Calculated properties

Mg2Ga [P4/nmm], on the lattice of Mg2Si by r2SCAN → product of resistivity and electron mean free path along the c direction 18.23 10⁻¹⁶ Ω m²
BeCdSi2As4 [#82], uniaxial strain ∥ [001]: -0.75% by WC → strain energy E_s 0.289 meV atom⁻¹, uniaxial stress (tension positive) -0.567 GPa
Ti2SnS3Se3 [P3m1], on the lattice of Hf2SnS3Se3 by r2SCAN+D3(BJ) (remark: without LO-TO splitting) → highest optical phonon frequency at Γ 347 cm⁻¹
YCoC2 [Amm2] by SCAN+rVV10 (remark: doubtful: it includes the strain energy of another functional's geometry) → ΔE_f -0.43 eV/atom
Ti4RhAg [#123] by r2SCAN+SOC → volume 16.2 Å^3/atom
V4SiTe8 [#216] by PET-OMat-S (machine-learned potential) → Hill shear modulus 23.87 GPa, modulus of elasticity (Hill average) 58.92 GPa, elastic tensor component C11 63.42 GPa, elastic tensor component C12 23.74 GPa, elastic tensor component C44 27.01 GPa, ν_VRH 0.234
TiReSi [#189] by r2SCAN → room-temperature resistivity 56.1 μΩ·cm
MgAl2Se4 [#111] by PBEsol (remark: doubtful) → hole effective mass m_h* harmonically averaged over directions 0.847 m0
CdZn4Se2Te3 [#160] by Stillinger-Weber (force field) (remark: without LO-TO splitting) → highest optical phonon frequency at Γ 306 cm⁻¹
TiRh2Al3 [Pm] by r2SCAN → electron-phonon coupling strength λ 0.405, average distance an electron travels between collisions at 300 K 4.516 nm
PdNiAuSn [I-4m2] by PBEsol (remark: without LO-TO splitting) → highest optical phonon frequency at Γ 194 cm⁻¹
CsRb3Pb4I12 [#6] by AM05 (remark: doubtful: it includes the strain energy of another functional's geometry) → mixing energy relative to CsPbI3 and RbPbI3 in the Pnma structure -0.134 meV atom⁻¹
A15 V3Ge, uniaxial strain ∥ [110]: +1.2% by r2SCAN → density of electronic states g(E) within roughly 0.2 eV on either side of the Fermi level 1.385 states/eV per atom, strain energy E_s 0.483 meV atom⁻¹, uniaxial stress (tension positive) 1.625 GPa
LaNbSe4 [I41/a] by MACE-MPA-0 (machine-learned potential) → volume 28.9 Å^3/atom
Ta2Ru3IrAl2 [#99] by r2SCAN → volume 14.6 Å^3/atom
SrInAlSe4 [#125] by r2SCAN → computed electronic band gap 2.01 eV
CaIr2O6 [P-31m] by PBEsol → bulk elastic modulus 103 GPa
ZrTiWSi6 [#3] by r2SCAN → density of electronic states g(E) within roughly 0.2 eV on either side of the Fermi level 0.241 states/eV per atom
ReNi5 [#189] by HSE06 → lowest q = 0 optical phonon frequency ν_opt (minus sign if imaginary) 131.2 cm⁻¹
Sn6SSeTe4 [#156] by vdW-DF-cx → computed E_g^dir 0.231 eV
Zn2Hg4Se5Te [#156] by PBEsol → volume 27.5 Å^3/atom
HfMoTe4 [P2] by SCAN+rVV10 → density of electronic states g(E) within roughly 0.4 eV on either side of the Fermi level 0.603 states/eV per atom
Y5Ga [#123] by r2SCAN → mass density 4.745 g cm⁻³, average nearest-neighbor distance 3.325 Å, lattice constant a 3.559 Å, c 14.21 Å, mean Ga-site bond distance (CN = 8) 3.092 Å
Hf2ZrMoSe8 [#12] by r2SCAN+rVV10 (remark: not the ground state) → mean Mo-site bond distance (CN = 6) 2.611 Å
AgCu6Ge [#187] by PBEsol → bulk elastic modulus 151 GPa
La3CuGe3 [#44], -2% (001) biaxial strain by HISS → volume 24.3 Å^3/atom
KNaSbH [#156] by HISS → computed electronic band gap 1.69 eV
RaNaSF [#129] by HISS → bulk elastic modulus 42 GPa
KInS [#11] by PBEsol → volume 28.8 Å^3/atom
ordered Li3As0.5Sb0.5 [#187] by LDA+SOC (remark: doubtful: the gap is so narrow that the bands may be inverted) → hole effective mass m_h* harmonically averaged over directions 0.346 m0
MgZn4Se2Te3 [#160], same cell size and shape as MgCd4Se2Te3 by OFR2 → computed E_g^dir 0.396 eV
Ti2AgB2 [#65] by PET-OMAD-S (machine-learned potential) → lowest q = 0 optical phonon frequency ν_opt (minus sign if imaginary) 146.2 cm⁻¹